DFT results

HSE06 on r2SCAN geometries gives an O atom (bonded to 1 In, 2 Ga and 1 Zn at 1.83 to 2.24 Å) in low-density a-InGaZnO₄ (ρ = 5.53 g/cm³) (defect-free, quenched sample 2) (remark: such values missed their lab check; a learned potential made the glass) a ¹⁷O C_Q of -3.25 MHz.